In experiments on unstrained Na2WO4 (spinel, Fd-3m), a = 9.13 Å (298 K). We ran DFT-PBEsol on sodium wolframate (Na2WO4) (#227) (-1.5% [111] uniaxial strain) and found that its a-axis lattice constant is 9.091 Å, its crystallographic density D_x is 5.195 g cm⁻³, its mean nearest-neighbor separation is 1.953 Å, its minimum distance from W to its nearest neighbors is 1.786 Å, its maximum first-shell W–neighbour separation r_max is 1.787 Å and its average strain perpendicular to the loading direction is 0.447 %.
We ran DFT-PBEsol on CoPtGe2Si2 (R-3m) and found that its volume per atom is 15.1 A^3/atom.
We ran DFT-PBE on YSc3In3N7 (#107) (+3.6% [110]/[001] shear strain) and found that its theoretical E_g is 0.26 eV.
We ran DFT (LDA) on Pb3F5Br (#36) (at 4.5 GPa) and found that its direction-averaged hole mass m_h (harmonic mean) is 3.218 m_e.